First-principles data

compound	symmetry	system	theory	remark	result
hexagonal titanium (Ti)	P6<sub>3</sub>/mmc	bound vacancy–nitrogen pair, equilibrium vacancies, 1 bar NH<sub>3</sub> + 1 bar H<sub>2</sub>, compound formation excluded	r²SCAN+rVV10 on rescaled r²SCAN geometries	not checked against measurements; a site further from the vacancy may bind it more; beyond the dilute limit, so only a formal value	log₁₀ c<sub>eq</sub> (dissolved N atoms per host atom, T = 100 °C) 17.5; log₁₀ c<sub>eq</sub> (dissolved N atoms per host atom, T = 400 °C) 10.6; log₁₀ c<sub>eq</sub> (dissolved N atoms per host atom, T = 800 °C) 7.6
cubic iridium (Ir)	Fm-3m	nitrogen interstitial, 1 bar N<sub>2</sub> atmosphere, in the absence of compound formation	RPBE on rescaled r²SCAN geometries	the same calculation in r2SCAN missed its lab check on heats of solution	log₁₀ c<sub>eq</sub> (dissolved N atoms per host atom, T = 100 °C) -47.3; log₁₀ c<sub>eq</sub> (dissolved N atoms per host atom, T = 400 °C) -28.3; log₁₀ c<sub>eq</sub> (dissolved N atoms per host atom, T = 800 °C) -19.4
cubic metallic rhodium (Rh)	Fm-3m	bound vacancy–nitrogen pair, equilibrated vacancies, P_N<sub>2</sub> = 1 bar, provided no compound phase forms	PBEsol on rescaled r²SCAN geometries	not checked against measurements	log₁₀ c<sub>eq</sub> (dissolved N atoms per host atom, T = 100 °C) -40.3; log₁₀ c<sub>eq</sub> (dissolved N atoms per host atom, T = 400 °C) -24.0; log₁₀ c<sub>eq</sub> (dissolved N atoms per host atom, T = 800 °C) -16.3
cubic columbium (Nb)	Im-3m	bound vacancy–nitrogen pair, equilibrated vacancies, P_N<sub>2</sub> = 1 bar, provided no compound phase forms	PBEsol on rescaled r²SCAN geometries	not checked against measurements	log₁₀ c<sub>eq</sub> (dissolved N atoms per host atom, T = 800 °C) -2.3
cubic molybdenum (Mo)	Im-3m	nitrogen interstitial, in 1 bar NH<sub>3</sub> + 1 bar H<sub>2</sub>, provided no compound precipitates	r²SCAN+rVV10 on rescaled r²SCAN geometries	the same calculation in r2SCAN missed its lab check on heats of solution	log₁₀ c<sub>eq</sub> (dissolved N atoms per host atom, T = 100 °C) -13.6; log₁₀ c<sub>eq</sub> (dissolved N atoms per host atom, T = 400 °C) -6.7; log₁₀ c<sub>eq</sub> (dissolved N atoms per host atom, T = 800 °C) -3.3
cubic aluminium (Al)	Fm-3m	bound vacancy–nitrogen pair, equilibrated vacancies, P_N<sub>2</sub> = 1 bar, provided no compound phase forms	PBEsol on rescaled r²SCAN geometries	not checked against measurements; a site further from the vacancy may bind it more; beyond the dilute limit, so only a formal value	log₁₀ c<sub>eq</sub> (dissolved N atoms per host atom, T = 100 °C) -1.9
hexagonal zirconium (Zr)	P6<sub>3</sub>/mmc	bound vacancy–nitrogen pair, equilibrated vacancies, P_N<sub>2</sub> = 1 bar, provided no compound phase forms	RPBE on rescaled r²SCAN geometries	not checked against measurements; a site further from the vacancy may bind it more; beyond the dilute limit, so only a formal value	log₁₀ c<sub>eq</sub> (dissolved N atoms per host atom, T = 100 °C) 7.9; log₁₀ c<sub>eq</sub> (dissolved N atoms per host atom, T = 400 °C) 2.8; log₁₀ c<sub>eq</sub> (dissolved N atoms per host atom, T = 800 °C) 0.5
hexagonal hafnium metal (Hf)	P6<sub>3</sub>/mmc	nitrogen interstitial, 1 bar N<sub>2</sub> atmosphere, in the absence of compound formation	RPBE on rescaled r²SCAN geometries	the same calculation in r2SCAN missed its lab check on heats of solution; beyond the dilute limit, so only a formal value	log₁₀ c<sub>eq</sub> (dissolved N atoms per host atom, T = 100 °C) 41.7; log₁₀ c<sub>eq</sub> (dissolved N atoms per host atom, T = 400 °C) 21.1; log₁₀ c<sub>eq</sub> (dissolved N atoms per host atom, T = 800 °C) 11.7
cubic copper (Cu)	Fm-3m	nitrogen interstitial, 1 bar N<sub>2</sub> atmosphere, in the absence of compound formation	DFT-r2SCAN	this method missed its lab check on heats of solution	log₁₀ c<sub>eq</sub> (dissolved N atoms per host atom, T = 100 °C) -31.0; log₁₀ c<sub>eq</sub> (dissolved N atoms per host atom, T = 400 °C) -19.2; log₁₀ c<sub>eq</sub> (dissolved N atoms per host atom, T = 800 °C) -13.6
orthorhombic rhodium monosilicide (RhSi)	Pnma	nitrogen interstitial, in 1 bar NH<sub>3</sub> + 1 bar H<sub>2</sub>, provided no compound precipitates	r²SCAN+rVV10 on rescaled r²SCAN geometries	not checked against measurements	log₁₀ c<sub>eq</sub> (dissolved N atoms per host atom, T = 100 °C) -35.3; log₁₀ c<sub>eq</sub> (dissolved N atoms per host atom, T = 400 °C) -19.2; log₁₀ c<sub>eq</sub> (dissolved N atoms per host atom, T = 800 °C) -11.6
hexagonal elemental ruthenium (Ru)	P6<sub>3</sub>/mmc	bound vacancy–nitrogen pair, equilibrium vacancies, 1 bar NH<sub>3</sub> + 1 bar H<sub>2</sub>, compound formation excluded	RPBE on rescaled r²SCAN geometries	not checked against measurements	log₁₀ c<sub>eq</sub> (dissolved N atoms per host atom, T = 100 °C) -53.4; log₁₀ c<sub>eq</sub> (dissolved N atoms per host atom, T = 400 °C) -28.9; log₁₀ c<sub>eq</sub> (dissolved N atoms per host atom, T = 800 °C) -17.3
RuAl	Pm-3m	interstitial N, under 1 bar each of NH3 and H2, if no compound forms	PBEsol on rescaled r²SCAN geometries	not checked against measurements	log₁₀ c<sub>eq</sub> (dissolved N atoms per host atom, T = 100 °C) -16.3; log₁₀ c<sub>eq</sub> (dissolved N atoms per host atom, T = 400 °C) -8.5; log₁₀ c<sub>eq</sub> (dissolved N atoms per host atom, T = 800 °C) -4.6
orthorhombic titanium monosilicide (TiSi)	Pnma	nitrogen interstitial, in 1 bar NH<sub>3</sub> + 1 bar H<sub>2</sub>, provided no compound precipitates	PBEsol on rescaled r²SCAN geometries	not checked against measurements	log₁₀ c<sub>eq</sub> (dissolved N atoms per host atom, T = 100 °C) -13.6; log₁₀ c<sub>eq</sub> (dissolved N atoms per host atom, T = 400 °C) -6.9; log₁₀ c<sub>eq</sub> (dissolved N atoms per host atom, T = 800 °C) -3.6
hexagonal cobalt metal (Co)	P6<sub>3</sub>/mmc	bound vacancy–nitrogen pair, 1 bar N<sub>2</sub> atmosphere, ferromagnetic host with equilibrium vacancy content, ignoring any compound formation	r²SCAN on rescaled RPBE geometries	not checked against measurements; this functional tends to overestimate metals' moments	log₁₀ c<sub>eq</sub> (dissolved N atoms per host atom, T = 100 °C) -31.2; log₁₀ c<sub>eq</sub> (dissolved N atoms per host atom, T = 400 °C) -18.9; log₁₀ c<sub>eq</sub> (dissolved N atoms per host atom, T = 800 °C) -13.2
tetragonal Al<sub>3</sub>Ru<sub>2</sub>	I4/mmm	nitrogen interstitial, 1 bar N<sub>2</sub> atmosphere, in the absence of compound formation	PBEsol on rescaled r²SCAN geometries	not checked against measurements	log₁₀ c<sub>eq</sub> (dissolved N atoms per host atom, T = 100 °C) -8.3; log₁₀ c<sub>eq</sub> (dissolved N atoms per host atom, T = 400 °C) -6.8; log₁₀ c<sub>eq</sub> (dissolved N atoms per host atom, T = 800 °C) -6.1
tetragonal copper dialuminide (CuAl<sub>2</sub>)	I4/mcm	nitrogen interstitial, in 1 bar NH<sub>3</sub> + 1 bar H<sub>2</sub>, provided no compound precipitates	RPBE on rescaled r²SCAN geometries	not checked against measurements; beyond the dilute limit, so only a formal value	log₁₀ c<sub>eq</sub> (dissolved N atoms per host atom, T = 100 °C) 4.5; log₁₀ c<sub>eq</sub> (dissolved N atoms per host atom, T = 400 °C) 2.8; log₁₀ c<sub>eq</sub> (dissolved N atoms per host atom, T = 800 °C) 2.2
Pt	Fm-3m	N trapped at a vacancy, vacancies in equilibrium, under 1 bar of N2, if no compound forms	PBEsol on rescaled r²SCAN geometries	not checked against measurements; run without spin, though r2SCAN would give the crystal moments; a site further from the vacancy may bind it more	log₁₀ c<sub>eq</sub> (dissolved N atoms per host atom, T = 100 °C) -40.2; log₁₀ c<sub>eq</sub> (dissolved N atoms per host atom, T = 400 °C) -23.8; log₁₀ c<sub>eq</sub> (dissolved N atoms per host atom, T = 800 °C) -16.1
AuAl2	Fm-3m	interstitial N, under 1 bar each of NH3 and H2, if no compound forms	DFT-r2SCAN	not checked against measurements	log₁₀ c<sub>eq</sub> (dissolved N atoms per host atom, T = 100 °C) -25.4; log₁₀ c<sub>eq</sub> (dissolved N atoms per host atom, T = 400 °C) -13.1; log₁₀ c<sub>eq</sub> (dissolved N atoms per host atom, T = 800 °C) -7.1